{"formula": "AlCo2GaMn2Pt2", "sg": "Pmn21", "case": "2/2 superlattice", "xc": "DFT-PBEsol", "magnetic moment per atom [Bohr magnetons per atom]": 1.25}
{"formula": "AsCrMnP", "sg": "Pm", "case": "1/1 superlattice", "xc": "optB86b-vdW", "magnetic moment per atom [Bohr magnetons per atom]": 0.70}
{"formula": "VFe2Ni2", "sg": "C2/m", "xc": "DFT-PBEsol", "remark": "not the ground state; doubtful", "magnetic moment per atom [Bohr magnetons per atom]": 0.76}
{"formula": "MoO4Ta", "sg": "P2/m", "xc": "rMGGAC", "magnetic moment per atom [Bohr magnetons per atom]": 0.50}
{"formula": "LaMn4Zr", "sg": "F-43m", "case": "1/1 superlattice", "xc": "DFT-PBEsol", "magnetic moment per atom [Bohr magnetons per atom]": 1.10}
{"formula": "CoMnSi", "sg": "Pnma", "xc": "optB88-vdW", "magnetic moment per atom [Bohr magnetons per atom]": 1.04}
{"formula": "LaCmCl6", "sg": "P-6", "xc": "MVS", "magnetic moment per atom [Bohr magnetons per atom]": 0.88}
{"formula": "CaUSi4", "sg": "Pmma", "case": "2 + 2 superlattice", "xc": "optB86b-vdW", "remark": "not the ground state", "magnetic moment per atom [Bohr magnetons per atom]": 0.21}